| formula | symmetry | theory | result | observed |
|---|---|---|---|---|
| coesite (SiO₂) | - | r²SCAN, quasi-harmonic to first order | αV/3 at 300 K (r2SCAN) 1.1 ppm/°C; mean linear CTE (300–1000 K, r2SCAN) 2.4 ppm/°C; average Grüneisen parameter at 300 K (r2SCAN) 0.16; thermal pressure coefficient αK_T at 300 K calculated with r²SCAN 0.35 MPa/K | Grüneisen parameter 0.41 (coesite); SiO2 (amorphous): linear thermal expansion coefficient 0.55 10⁻⁶/K (bulk) |
| TaMoN | P4/nmm | r²SCAN, quasi-harmonic to first order | αV/3 at 300 K (r2SCAN) 5.2 ppm/°C; mean linear CTE (300–1000 K, r2SCAN) 6.06 ppm/°C; average Grüneisen parameter at 300 K (r2SCAN) 1.80; thermal pressure coefficient αK_T at 300 K calculated with r²SCAN 4.96 MPa/K | - |
| FeCo2 | P4/mmm | r²SCAN, quasi-harmonic to first order | αV/3 at 300 K (r2SCAN) 8.4 ppm/°C; mean linear CTE (300–1000 K, r2SCAN) 9.1 ppm/°C; average Grüneisen parameter at 300 K (r2SCAN) 1.46; thermal pressure coefficient αK_T at 300 K calculated with r²SCAN 4.95 MPa/K | - |
| AlSc₃Si₂ | Cmcm | r²SCAN, quasi-harmonic to first order | αV/3 at 300 K (r2SCAN) 9.5 ppm/°C; mean linear CTE (300–1000 K, r2SCAN) 10.5 ppm/°C; average Grüneisen parameter at 300 K (r2SCAN) 1.348; thermal pressure coefficient αK_T at 300 K calculated with r²SCAN 2.63 MPa/K | - |
| Ga₂Zn₁₅Y₂ | R3̄m | r²SCAN, quasi-harmonic to first order | αV/3 at 300 K (r2SCAN) 18.6 ppm/°C; average Grüneisen parameter at 300 K (r2SCAN) 1.98; thermal pressure coefficient αK_T at 300 K calculated with r²SCAN 5.02 MPa/K | - |
| RhRuCaSi₂ | I4̄m2 | r²SCAN, quasi-harmonic to first order | αV/3 at 300 K (r2SCAN) 8.3 ppm/°C; mean linear CTE (300–1000 K, r2SCAN) 9.0 ppm/°C; average Grüneisen parameter at 300 K (r2SCAN) 1.37; thermal pressure coefficient αK_T at 300 K calculated with r²SCAN 3.02 MPa/K; axial thermal expansivity along a at T = 300 K from r²SCAN 6.2 ppm/°C; linear thermal expansion coefficient along the b axis at 300 K (r2SCAN) 6.2 ppm/°C | - |
| Nb₃Te₂ | I4/mmm | r²SCAN+rVV10, quasi-harmonic to first order | αV/3 at 300 K (r2SCAN) 9.59 ppm/°C; mean linear CTE (300–1000 K, r2SCAN) 9.9 ppm/°C; average Grüneisen parameter at 300 K (r2SCAN) 0.80; thermal pressure coefficient αK_T at 300 K calculated with r²SCAN 1.42 MPa/K; axial thermal expansivity along a at T = 300 K from r²SCAN 10.4 ppm/°C; linear thermal expansion coefficient along the b axis at 300 K (r2SCAN) 10.4 ppm/°C | - |
| TiLi₂Cs₂O₄ | P1̄ | r²SCAN, quasi-harmonic to first order | αV/3 at 300 K (r2SCAN) 20.8 ppm/°C; average Grüneisen parameter at 300 K (r2SCAN) 1.16; thermal pressure coefficient αK_T at 300 K calculated with r²SCAN 2.24 MPa/K; axial thermal expansivity along a at T = 300 K from r²SCAN 30.9 ppm/°C; linear thermal expansion coefficient along the b axis at 300 K (r2SCAN) 34.6 ppm/°C; axial thermal expansivity (1/c)(dc/dT) at 300 K from the r2SCAN meta-GGA -4.9 ppm/°C | - |
| MoCa₃O₆ | P2₁/c | r²SCAN, quasi-harmonic to first order | αV/3 at 300 K (r2SCAN) 9.65 ppm/°C; mean linear CTE (300–1000 K, r2SCAN) 11.1 ppm/°C; average Grüneisen parameter at 300 K (r2SCAN) 1.43; thermal pressure coefficient αK_T at 300 K calculated with r²SCAN 3.65 MPa/K | - |
| Ni₂LaP₂ | P4/nmm | r²SCAN, quasi-harmonic to first order | αV/3 at 300 K (r2SCAN) 13.7 ppm/°C; mean linear CTE (300–1000 K, r2SCAN) 14.5 ppm/°C; average Grüneisen parameter at 300 K (r2SCAN) 2.202; thermal pressure coefficient αK_T at 300 K calculated with r²SCAN 5.47 MPa/K | - |
| Pb3GeO5 | P21 | r²SCAN, quasi-harmonic to first order | αV/3 at 300 K (r2SCAN) 11.4 ppm/°C; mean linear CTE (300–1000 K, r2SCAN) 12.0 ppm/°C; average Grüneisen parameter at 300 K (r2SCAN) 0.51; thermal pressure coefficient αK_T at 300 K calculated with r²SCAN 1.02 MPa/K | - |
| SnZr₄Si₃ | P2₁/m | r²SCAN, quasi-harmonic to first order | αV/3 at 300 K (r2SCAN) 8.2 ppm/°C; mean linear CTE (300–1000 K, r2SCAN) 8.92 ppm/°C; average Grüneisen parameter at 300 K (r2SCAN) 1.63; thermal pressure coefficient αK_T at 300 K calculated with r²SCAN 3.22 MPa/K | - |
| NiCe | Cmcm | r²SCAN, quasi-harmonic to first order | αV/3 at 300 K (r2SCAN) 8.84 ppm/°C; mean linear CTE (300–1000 K, r2SCAN) 9.3 ppm/°C; average Grüneisen parameter at 300 K (r2SCAN) 0.73; thermal pressure coefficient αK_T at 300 K calculated with r²SCAN 1.51 MPa/K | - |
| MnPd4 | Cmmm | r²SCAN, quasi-harmonic to first order | αV/3 at 300 K (r2SCAN) 12.82 ppm/°C; mean linear CTE (300–1000 K, r2SCAN) 13.3 ppm/°C; average Grüneisen parameter at 300 K (r2SCAN) 2.30; thermal pressure coefficient αK_T at 300 K calculated with r²SCAN 6.26 MPa/K | - |
| Mg4ZnSe5 | Cmc21 | r²SCAN, quasi-harmonic to first order | αV/3 at 300 K (r2SCAN) 6.3 ppm/°C; mean linear CTE (300–1000 K, r2SCAN) 7.0 ppm/°C; average Grüneisen parameter at 300 K (r2SCAN) 0.65; thermal pressure coefficient αK_T at 300 K calculated with r²SCAN 0.97 MPa/K | - |
| Cu₁₆Mg₆Si₇ | Fm3̄m | r²SCAN, quasi-harmonic to first order | αV/3 at 300 K (r2SCAN) 15.7 ppm/°C; mean linear CTE (300–1000 K, r2SCAN) 16.7 ppm/°C; average Grüneisen parameter at 300 K (r2SCAN) 1.97; thermal pressure coefficient αK_T at 300 K calculated with r²SCAN 5.60 MPa/K | - |